rev-vdW-DF2 run on Mo(NH₃)(CO)_ads → Mo(CO)_ads + NH₃_ads on Mo₂N(001) (β phase, Mo/N surface termination) (remark: this method missed its lab check) finished: activation energy (E_a) relative to the adsorbed reactant state = 1.03 eV